Calculated properties

formula, space group, functional, remark, result
Mg2Rh5AlB2, P4/mbm, r2SCAN, -, lightness in the CIE L*a*b* color space 74; redness (a*) 2; colour coordinate b* 1; CIELAB chroma C* 2
Ta4Mn3Ru, Pmmm, r2SCAN, -, calculated energy gap including spin-orbit interaction 0.00 eV
C13H15FN2O2, C2/c, r2SCAN, -, r2SCAN Eg w/o SOC 2.20 eV
Sr3Ag4Sn2, C2/m, r2SCAN, -, product of resistivity and electron mean free path along the least favourable axis 44.6 ×10⁻¹⁶ Ω m²
C28H34N4O4, P-1, r2SCAN + spin-orbit coupling, -, spin-splitting energy ΔE (VB) 0.00 meV; spin-splitting parameter α of the valence band 0.00 eV Å; conduction-band spin splitting Δc 0.00 meV; spin-splitting parameter α of the conduction band 0.00 eV Å
CaMg2Zn, P4/nmm, r2SCAN, -, Re εr at 633 nm wavelength -21; ε″(633 nm) 13
Li2CoSnO4, P2/m, r2SCAN+U, -, electron DOS effective mass 0.47 m₀; conduction-band effective DOS at 300 K 8e+18 cm^-3; energy difference from the first conduction band to the next with the same spin 0.76 eV; hole eff. mass 2.3 m₀; mdh* 7.5 m₀; effective density of states in the valence band at 300 K 5.2e+20 cm^-3
K4OI2, I4/mmm, r2SCAN+rVV10, -, formation energy per atom -1.53 eV per atom
Pb(XeF2)3(PF6)2, C2/m, r2SCAN+rVV10 shifted to the HSE06 gap, -, "energy at which direct absorption first reaches 1 per micrometre 4.41 eV; calculated absorption onset relative to the band gap 0.01 eV; energy at which direct absorption first reaches 10 per micrometre 4.63 eV; linear absorption coefficient (direct transitions, 589 nm) 0.00 per μm; ideal solar cell efficiency η (thickness L = 0.5 μm, direct absorption) 0.0 %"
CsKAuSb, P21/m, r2SCAN + spin-orbit coupling, -, spin-splitting energy ΔE (VB) 0.00 meV; spin-splitting parameter α of the valence band 0.00 eV Å; conduction-band spin splitting Δc 0.00 meV; spin-splitting parameter α of the conduction band 0.00 eV Å
Sr5Ag2Au, I4/mcm, r2SCAN, "metallic, and in good metals electrons carry most of the heat", ratio of bulk modulus to shear modulus 2.54; longitudinal sound velocity 2.83 km/s; speed of sound (transverse waves) 1.44 km/s; mean sound velocity vm 1.61 km/s; Debye temperature (ΘD) 147 K; amorphous limit of the lattice thermal conductivity 0.30 W/mK
ScHfNi2Al4, Amm2, r2SCAN, -, number of electrons in occupied 3p states per Al atom 2.4; mean energy of the filled aluminum 3p states measured from the Fermi level -3.34 eV
ordered K0.625Na0.375Cl, R-3m, r2SCAN + spin-orbit coupling, -, spin-splitting energy ΔE (VB) 0.00 meV; spin-splitting parameter α of the valence band 0.00 eV Å; conduction-band spin splitting Δc 0.00 meV; spin-splitting parameter α of the conduction band 0.00 eV Å
NiAsS, Pmn21, r2SCAN, -, nickel electric field gradient (Vzz) 1.65 ×10²¹ V/m²; electric field gradient asymmetry η at the nickel nucleus 0.54; Ni NQCC (absolute value) 6.45 MHz; maximum nickel nuclear quadrupole resonance (NQR) frequency 3.38 MHz; arsenic electric field gradient (Vzz) 19.4 ×10²¹ V/m²; electric field gradient asymmetry η at the arsenic nucleus 0.13
Na3Tl3MnI8, R-3m, r2SCAN+U+rVV10, -, abs(m_spin) on Mn (SOC) 4.67 Bohr magnetons
KLiCrCl6, C2, HSE06, -, largest sphere-integrated Cr moment magnitude 2.08 Bohr magnetons